Calculated properties

1. Nb5 cluster on Cu(111), most stable cluster geometry obtained, surface reaction not included: PBEsol (remark: the same calculation in r2SCAN+rVV10 missed its lab check) cluster binding energy per atom vs. separated adatoms on the surface (positive = bound) 2.21 eV, adatom detachment energy (one atom, final state an isolated adatom) 2.43 eV, E_form per atom (vs. bulk metal) 1.55 eV, energy required to break up into separate 3- and 2-atom clusters on the surface 2.32 eV
2. Ta_2 cluster on the clean distorted cubic TaN(100) surface, most stable cluster geometry obtained, surface reaction not included: PBEsol (remark: the same calculation in r2SCAN+rVV10 missed its lab check; rests on an intact structure that is metastable against reacting with the surface; a soft, vacancy-free slab, unlike the real crystal) cluster binding energy per atom vs. separated adatoms on the surface (positive = bound) 1.05 eV, adatom detachment energy (one atom, final state an isolated adatom) 2.11 eV, E_form per atom (vs. bulk metal) 2.14 eV, Eb/n relative to isolated gas-phase atoms (positive = bound) 6.79 eV
3. a 6-atom In cluster on Si(100)-(2×1), with one H on each dimer atom, lowest form found, unreacted with the surface: rev-vdW-DF2 (remark: the same calculation in r2SCAN+rVV10 missed its lab check; a larger cell may hold a lower, longer shape; rests on an intact structure that is metastable against reacting with the surface) cluster binding energy per atom vs. separated adatoms on the surface (positive = bound) 0.60 eV, adatom detachment energy (one atom, final state an isolated adatom) 1.41 eV, Eb/n relative to isolated gas-phase atoms (positive = bound) 1.70 eV, energy required to break up into separate 4- and 2-atom clusters on the surface 1.50 eV, energy required to break up into separate 3- and 3-atom clusters on the surface 1.65 eV
4. Cu_3 cluster on 1L-WS2, most stable cluster geometry obtained, surface reaction not included: PBEsol (remark: the same calculation in r2SCAN+rVV10 missed its lab check) cluster binding energy per atom vs. separated adatoms on the surface (positive = bound) 0.62 eV, adatom detachment energy (one atom, final state an isolated adatom) 0.99 eV, E_form per atom (vs. bulk metal) 1.94 eV, Eb/n relative to isolated gas-phase atoms (positive = bound) 2.14 eV
5. Ag_4 cluster on 1L-MoS2, most stable cluster geometry obtained, surface reaction not included: rev-vdW-DF2 (remark: the same calculation in r2SCAN+rVV10 missed its lab check) cluster binding energy per atom vs. separated adatoms on the surface (positive = bound) 0.82 eV, adatom detachment energy (one atom, final state an isolated adatom) 1.21 eV, E_form per atom (vs. bulk metal) 1.24 eV, Eb/n relative to isolated gas-phase atoms (positive = bound) 1.53 eV, energy required to break up into separate 2- and 2-atom clusters on the surface 1.18 eV
6. Au_6 cluster on the clean wurtzite ZnO(10-10) surface, most stable cluster geometry obtained, surface reaction not included: rev-vdW-DF2 (remark: the same calculation in r2SCAN+rVV10 missed its lab check; a larger cell may hold a lower, longer shape) cluster binding energy per atom vs. separated adatoms on the surface (positive = bound) 1.07 eV, adatom detachment energy (one atom, final state an isolated adatom) 1.71 eV, E_form per atom (vs. bulk metal) 0.82 eV, Eb/n relative to isolated gas-phase atoms (positive = bound) 2.55 eV, energy required to break up into separate 4- and 2-atom clusters on the surface 0.71 eV, energy required to break up into separate 3- and 3-atom clusters on the surface 2.02 eV
7. Rh_2/F-TiN(111) (full F layer on the next N sites), lowest-energy isomer located, incl. any surface reaction: PBEsol (remark: the same calculation in r2SCAN+rVV10 missed its lab check; it reacts with the surface, and a lower structure may well be missing; an idealized termination) cluster binding energy per atom vs. separated adatoms on the surface (positive = bound) 1.10 eV, E_form per atom (vs. bulk metal) 2.54 eV, Eb/n relative to isolated gas-phase atoms (positive = bound) 4.14 eV
8. a 4-atom Mo cluster on α-cristobalite SiO2(101) with 2.4 OSiMe3 and 2.4 OH per nm², lowest form found, unreacted with the surface: rev-vdW-DF2 (remark: the same calculation in r2SCAN+rVV10 missed its lab check; an atom lies within the surface; may include a change of the surface itself; rests on an intact structure that is metastable against reacting with the surface; a cluster reacted with the surface in this method; the flat form may be barely stable, or a saddle; the flat form isn't level) cluster binding energy per atom vs. separated adatoms on the surface (positive = bound) 2.87 eV
9. Bi2 cluster on Mo(110), most stable cluster geometry obtained, surface reaction not included: r2SCAN+rVV10 (remark: this method missed its lab check) cluster binding energy per atom vs. separated adatoms on the surface (positive = bound) -0.07 eV, adatom detachment energy (one atom, final state an isolated adatom) -0.14 eV, Eb/n relative to isolated gas-phase atoms (positive = bound) 4.32 eV
10. a 2-atom Rh cluster on monolayer MoTe2, lowest form found, unreacted with the surface: rev-vdW-DF2 (remark: the same calculation in r2SCAN+rVV10 missed its lab check; an atom lies within the surface; a much lower form may have been missed) cluster binding energy per atom vs. separated adatoms on the surface (positive = bound) 0.78 eV, adatom detachment energy (one atom, final state an isolated adatom) 1.55 eV, E_form per atom (vs. bulk metal) 1.96 eV, Eb/n relative to isolated gas-phase atoms (positive = bound) 4.15 eV
11. 6-atom nickel cluster on oxygen-covered Ru(0001) (1/4 monolayer, hcp hollows, 2×2), most stable cluster geometry obtained, surface reaction not included: RPBE (remark: the same calculation in r2SCAN+rVV10 missed its lab check; a larger cell may hold a lower, longer shape; rests on an intact structure that is metastable against reacting with the surface) cluster binding energy per atom vs. separated adatoms on the surface (positive = bound) 0.44 eV, adatom detachment energy (one atom, final state an isolated adatom) 0.52 eV, E_form per atom (vs. bulk metal) 0.67 eV, Eb/n relative to isolated gas-phase atoms (positive = bound) 3.47 eV, energy required to break up into separate 4- and 2-atom clusters on the surface 0.90 eV, energy required to break up into separate 3- and 3-atom clusters on the surface 0.57 eV
12. adsorbed tungsten cluster of 6 atoms on clean α-Al2O3(0001), most stable cluster geometry obtained, surface reaction not included: r2SCAN+rVV10 (remark: this method missed its lab check) cluster binding energy per atom vs. separated adatoms on the surface (positive = bound) 3.14 eV, adatom detachment energy (one atom, final state an isolated adatom) 4.09 eV, E_form per atom (vs. bulk metal) 2.97 eV, Eb/n relative to isolated gas-phase atoms (positive = bound) 5.39 eV, energy required to break up into separate 4- and 2-atom clusters on the surface 4.96 eV, energy required to break up into separate 3- and 3-atom clusters on the surface 5.00 eV